Task: estimate the GGA-PBEsol result for Co replacing Ti at the (011) twin boundary in C54-phase TiSi₂ (A = 1.13 nm² per solute, unit cell set with c > b > a) (remark: not checked against measurements).
Answer: energy change on moving the solute from a substitutional site in bulk TiSi₂ to the most stable segregation site 0.04 eV